Computed values

Formula  Symmetry  Functional  Result
Pd3PtAl4  R3  DFT (r2SCAN)  nearest neighbours (Pt–Al) 2.55 Å; nearest neighbours (Pd–Al) 2.57 Å
Y6GaSb2  P-62m  r²SCAN+rVV10  nearest neighbours (Y–Ga) 2.94 Å; nearest neighbours (Y–Sb) 3.14 Å
Ga2MnMg  P4/mmm  DFT (r2SCAN)  nearest neighbours (Mg–Ga) 2.82 Å; nearest neighbours (Mn–Ga) 2.82 Å
UPa3Cs4O12  Im-3m  DFT (r2SCAN)  nearest neighbours (U–O) 2.20 Å; nearest neighbours (Pa–O) 2.21 Å; nearest neighbours (Cs–O) 3.12 Å
Zr3Ir4  R-3  DFT (r2SCAN)  nearest neighbours (Zr–Ir) 2.68 Å; nearest neighbours (Ir–Ir) 2.79 Å
AuRh5Ti6  Immm  DFT (r2SCAN)  nearest neighbours (Ti–Rh) 2.65 Å; nearest neighbours (Ti–Au) 2.78 Å
CuIr9Fe2  P4/mmm  DFT (r2SCAN)  nearest neighbours (Fe–Ir) 2.66 Å; nearest neighbours (Ir–Ir) 2.68 Å; nearest neighbours (Ir–Cu) 2.69 Å
Ba12RhAu5  C2/m  r²SCAN+rVV10  nearest neighbours (Ba–Rh) 3.05 Å; nearest neighbours (Ba–Au) 3.21 Å
MnBiO4  P2/c  r²SCAN+U  nearest neighbours (Mn–O) 1.86 Å; nearest neighbours (Bi–O) 2.10 Å
PdMgCa  Pnma  DFT (r2SCAN)  nearest neighbours (Mg–Pd) 2.75 Å; nearest neighbours (Ca–Pd) 3.10 Å
Cr2MgTe4  Fd-3m  r²SCAN+rVV10  nearest neighbours (Cr–Te) 2.76 Å; nearest neighbours (Mg–Te) 2.76 Å
Bi2Au2Sr  I4/mmm  r²SCAN+rVV10  nearest neighbours (Au–Au) 2.62 Å; nearest neighbours (Au–Bi) 3.01 Å; nearest neighbours (Sr–Au) 3.52 Å
ScCuSb2S5  Cmc2_1  r²SCAN+rVV10  nearest neighbours (Cu–S) 2.27 Å; nearest neighbours (Sb–S) 2.47 Å; nearest neighbours (Sc–S) 2.53 Å
Be9Ta2Ti  R-3m  DFT (r2SCAN)  nearest neighbours (Be–Be) 2.16 Å; nearest neighbours (Ta–Be) 2.59 Å; nearest neighbours (Ti–Be) 2.62 Å
La3N  P6_3/mcm  r²SCAN+rVV10  nearest neighbours (La–N) 2.55 Å
SrIBr2  C2/m  r²SCAN+rVV10  nearest neighbours (I–I) 2.72 Å; nearest neighbours (Sr–Br) 3.05 Å
Pr2Co2SiC  Immm  DFT (r2SCAN)  nearest neighbours (Co–C) 1.78 Å; nearest neighbours (Co–Si) 2.32 Å; nearest neighbours (Pr–C) 2.62 Å
PuI2Cl  Immm  r²SCAN+rVV10  nearest neighbours (Pu–Cl) 2.73 Å; nearest neighbours (Pu–I) 3.09 Å
L21 InAu2Lu  -  DFT (r2SCAN)  nearest neighbours (Au–In) 2.97 Å; nearest neighbours (Lu–Au) 2.97 Å
Rh7Sr3Si2  R-3m  DFT (r2SCAN)  nearest neighbours (Rh–Si) 2.37 Å; nearest neighbours (Rh–Rh) 2.74 Å; nearest neighbours (Sr–Rh) 3.24 Å; nearest neighbours (Sr–Si) 3.24 Å
Ni4SrP2  R-3m  DFT (r2SCAN)  nearest neighbours (Ni–P) 2.22 Å; nearest neighbours (Sr–P) 3.14 Å
Pu2LiKO4  Cmcm  DFT (r2SCAN)  nearest neighbours (Li–O) 1.91 Å; nearest neighbours (Pu–O) 2.32 Å; nearest neighbours (K–O) 2.92 Å
Ga2In5  P4/mbm  DFT (r2SCAN)  nearest neighbours (In–Ga) 3.07 Å
ZnV3O13P3  P2_1  r²SCAN+U  nearest neighbours (P–O) 1.49 Å; nearest neighbours (V–O) 1.89 Å; nearest neighbours (Zn–O) 1.95 Å
NbCs2Cl6  I4/mmm  r²SCAN+rVV10  nearest neighbours (Nb–Cl) 2.40 Å; nearest neighbours (Cs–Cl) 3.60 Å
C7H16B9N  Cc  r²SCAN+rVV10  nearest neighbours (H–N) 1.02 Å; nearest neighbours (C–H) 1.08 Å; nearest neighbours (H–B) 1.18 Å; nearest neighbours (C–N) 1.35 Å; nearest neighbours (C–C) 1.37 Å
Al2ZnRh4Y  P4/mmm  DFT (r2SCAN)  nearest neighbours (Rh–Al) 2.61 Å; nearest neighbours (Rh–Zn) 2.61 Å; nearest neighbours (Y–Rh) 2.75 Å
Zn5Pd2Y  Immm  DFT (r2SCAN)  nearest neighbours (Pd–Zn) 2.50 Å; nearest neighbours (Y–Pd) 3.04 Å
Yb5Sn3  I4/mcm  DFT (r2SCAN)  nearest neighbours (Sn–Sn) 2.91 Å; nearest neighbours (Yb–Sn) 3.14 Å
Hf4AuC2Bi  P-6m2  DFT (r2SCAN)  nearest neighbours (Hf–C) 2.28 Å; nearest neighbours (Hf–Au) 2.93 Å; nearest neighbours (Hf–Bi) 3.09 Å
ZnAu2Sc  P4/mmm  DFT (r2SCAN)  nearest neighbours (Au–Zn) 2.77 Å; nearest neighbours (Sc–Au) 2.90 Å
YbNi4Au  F-43m  DFT (r2SCAN)  nearest neighbours (Ni–Ni) 2.42 Å; nearest neighbours (Ni–Au) 2.86 Å; nearest neighbours (Yb–Ni) 2.86 Å